Simulation summary

PtHg8 (I4/mmm) / r2SCAN+SOC / density of electronic states g(E) within roughly 0.2 eV on either side of the Fermi level 0.419 states/eV per atom
BaAu₂Al₂ (No. 129), P = 2 GPa / r2SCAN / density of electronic states g(E) within roughly 0.2 eV on either side of the Fermi level 0.563 states/eV per atom
W2NbGe2 (P4/mbm) / HSE06 / density of electronic states g(E) within roughly 0.2 eV on either side of the Fermi level 0.605 states/eV per atom
In₂B₃N₃P₂ (No. 119) / LDA / density of electronic states g(E) within roughly 0.2 eV on either side of the Fermi level 0.297 states/eV per atom
Co₂Ag₂Cu₃ (No. 160) / TM / density of electronic states g(E) within roughly 0.2 eV on either side of the Fermi level 0.534 states/eV per atom / DOS spin polarization near EF -44.38 % / largest atomic spin magnetic moment 1.802 μ_B
Pt3Te2 (R32), -1.5% biaxial strain in the (11-20) plane / r2SCAN / density of electronic states g(E) within roughly 0.2 eV on either side of the Fermi level 0.294 states/eV per atom / E_strain 5.111 meV atom⁻¹ / average in-plane stress (tensile positive) -2.597 GPa
MgAuAg (No. 107) / r2SCAN / density of electronic states g(E) within roughly 0.2 eV on either side of the Fermi level 0.284 states/eV per atom / mean Fermi velocity ⟨vF⟩ 12.20 10⁵ m/s
hcp aluminium, sheared by +3.6% between the [0001] and [112̄0] axes / WC / density of electronic states g(E) within roughly 0.2 eV on either side of the Fermi level 0.414 states/eV per atom / mean Fermi velocity ⟨vF⟩ 14.46 10⁵ m/s
GdTiO₃ (No. 194) / LDA / density of electronic states g(E) within roughly 0.2 eV on either side of the Fermi level 0.852 states/eV per atom / DOS spin polarization near EF -58.75 % / largest atomic spin magnetic moment 6.789 μ_B
Pd₃In (No. 225), in the Pd₃Al lattice / PBEsol / density of electronic states g(E) within roughly 0.2 eV on either side of the Fermi level 0.361 states/eV per atom / mean Fermi velocity ⟨vF⟩ 7.264 10⁵ m/s
Sn₂ZnSb₂ (No. 156) / HSE06 / density of electronic states g(E) within roughly 0.2 eV on either side of the Fermi level 0.387 states/eV per atom
SrAu₂Ga₂ (No. 129), P = 2 GPa / r2SCAN+SOC / density of electronic states g(E) within roughly 0.2 eV on either side of the Fermi level 0.402 states/eV per atom
WSe2 (P-3m1), at 8 GPa / r2SCAN+rVV10 / density of electronic states g(E) within roughly 0.2 eV on either side of the Fermi level 0.379 states/eV per atom / mean Fermi velocity ⟨vF⟩ 4.732 10⁵ m/s / enthalpy relative to the P6̄m2 phase 179.6 meV atom⁻¹
chromous sulfide (CrS) (No. 194) / LDA (remark: not the ground state; doubtful: it relaxed to a cell whose proportions differ from the given one's by over 8%) / density of electronic states g(E) within roughly 0.2 eV on either side of the Fermi level 1.252 states/eV per atom / mean Fermi velocity ⟨vF⟩ 2.750 10⁵ m/s / largest atomic spin magnetic moment 0.000 μ_B [measured: CrS (C2/c): ordered moment 3.4 μB (for Cr, 77 K)]
NbMo₇ (No. 123), P = 5 GPa / LDA / density of electronic states g(E) within roughly 0.2 eV on either side of the Fermi level 0.549 states/eV per atom
copper dichloride (CuCl₂), two-dimensional (2D) nanosheet, uniaxial strain εyy = +2.4%, y in-plane and ⊥ shortest lattice vector / LDA / density of electronic states g(E) within roughly 0.2 eV on either side of the Fermi level 1.020 states/eV per atom / largest atomic spin magnetic moment 0.000 μ_B